Calculated properties

MnPd₃ (space group P6₃/mmc); LDA; net magnetic moment 1.17 μB/atom
MAX-phase Nb₂GaC, -0.5% [0001] uniaxial strain; HSE06; calculated band gap 0.00 eV
SrVF₆ (space group R3̄m); GAM; formation energy -3.21 eV/atom
Np₂Rh₂Al (space group P4/mbm); optPBE-vdW; density of states within about 0.2 eV of the Fermi level 2.543 states/eV per atom; spin polarisation near the Fermi level 72.92 %; largest spin moment on one atom 3.467 μB
VAu (space group P2₁/m); WC (remark: doubtful); mean Fermi velocity 3.191 10⁵ m/s
Y₂BiO₂ (space group I4/mmm), under 2.5 GPa; r²SCAN; lattice constant a 3.836 Å; lattice constant c 13.29 Å; density 7.108 g/cm³; mean distance to the nearest neighbour 2.471 Å; shortest distance from O to its first shell of neighbours 2.212 Å; longest distance from O to its first shell of neighbours 2.212 Å; vs observed: Y2BiO2 (ThCr2Si2 type, I4/mmm) at ambient pressure: a = 3.873, c = 13.278 Å (polycrystal, nominal O content x = 2.0, excess interstitial O, powder XRD Rietveld)
Ba₂Ta₃O₈ (space group C2/m); optB88-vdW; density of states within about 0.4 eV of the Fermi level 0.285 states/eV per atom
CaAgBi (space group P6̄m2), with the lattice vectors of CaAgSb; r²SCAN; mean distance to the nearest neighbour 2.917 Å; mean distance from the Bi site to its 3 nearest neighbours 2.748 Å
HgSnGePAs (space group Pm); PBEsol; volume 23.9 Å³/atom
Rb₃TaSeTe₃ (space group R3m); PET-OMat-S (machine-learned potential); volume 43.8 Å³/atom
In12C2P3N (space group P1), +2.4% biaxial strain in the (001) plane, other dimensions held; MACE-MPA-0 (machine-learned potential); energy relative to the unstrained cell 6.936 meV/atom; mean in-plane stress, positive in tension 1.990 GPa
Li₂CoCrO₄ (space group C2/m), +1% [001] uniaxial strain; HSE06; net magnetic moment 0.00 μB/atom
Lu₅BiS₄ (space group Immm); PBEsol (remark: without LO-TO splitting); highest zone-center phonon frequency 314 cm-1
Mo₂C (space group Pbcn); r²SCAN; longest distance from C to its first shell of neighbours 2.128 Å
CaIrInSn (space group Cmc21), at 2 GPa; HSE06; volume 21.7 Å³/atom
La2YMn4Sn4 (space group Immm), at 2 GPa; HSE06 (remark: not the ground state); density of states within about 0.4 eV of the Fermi level 0.512 states/eV per atom; spin polarisation near the Fermi level -60.04 %; largest spin moment on one atom 4.381 μB
In₃Ga₄P₄As₃ (space group R3m); r²SCAN; formation energy -0.40 eV/atom
AgCNSe (space group Pnnm), -1.2% biaxial strain in the (010) plane; r²SCAN; lattice constant a 7.182 Å; lattice constant b 11.42 Å; lattice constant c 4.281 Å; density 4.026 g/cm³; mean distance to the nearest neighbour 1.583 Å; shortest distance from N to its first shell of neighbours 1.169 Å
C4H11NO2S (space group Pmn21), +3.38% shear strain between [100] and [001]; HSE06+D3; calculated smallest direct gap 8.092 eV; hole mass (harmonic mean over directions) 1.465 m_e; energy relative to the unstrained cell 0.484 meV/atom; shear stress 0.530 GPa
BaYMn₄P₄ (space group P4/mmm); PBEsol; lowest optical phonon at the zone centre (negative if imaginary) 84.26 cm⁻¹
VZnCd₂Pb₃ (space group C2/m); PBEsol+DMFT (remark: not the ground state); largest lasting moment of a d shell in the paramagnet 3.583 μB; largest instantaneous moment of a d shell 3.755 μB
Ta₂MoRe (space group Fm3̄m); r²SCAN; elastic constant C44 105.1 GPa; transverse speed of sound in a polycrystal 2.743 km/s; elastic Debye temperature 359.0 K
LaFe₄Al₈ (space group I4/mmm), (001) biaxial strain, ε = -1.5%; PBEsol; volume 14.4 Å³/atom
Pt₂PdFe₉ (space group P4/mmm), -1.5% [001] uniaxial strain; PBEsol; volume 12.4 Å³/atom
ordered CaZnS₁.₅Se₀.₅ (space group P3m1); HSE03; calculated band gap 2.36 eV
Ga2AlN2As (space group P63mc); HSEsol; density of states within about 0.4 eV of the Fermi level 0.126 states/eV per atom
SnNi₅ (space group P6̄2m); PBEsol; formation energy -0.11 eV/atom
Sc₃HfZn₄ (space group P4/mmm); PBEsol (remark: without LO-TO splitting); highest zone-center phonon frequency 215 cm-1
Gd₂HfN₂S₂ (space group I4/mmm); MACE-MPA-0 (machine-learned potential); shear modulus (Hill average) 74.75 GPa; Young's modulus (Hill average) 189.2 GPa; elastic constant C11 275.3 GPa; elastic constant C12 79.13 GPa; elastic constant C13 62.24 GPa; elastic constant C33 255.2 GPa
Pu₂O₂S (space group P3̄m1), +0.8% [0001] uniaxial strain; MACE-MPA-0 (machine-learned potential); energy relative to the unstrained cell 0.511 meV/atom; uniaxial stress, positive in tension 1.186 GPa
SnBiO₄ (space group I4̄m2); PBEsol; density of states within about 0.2 eV of the Fermi level 0.282 states/eV per atom
Ge3Sn4C5 (space group P3m1); r²SCAN; density of states within about 0.4 eV of the Fermi level 0.234 states/eV per atom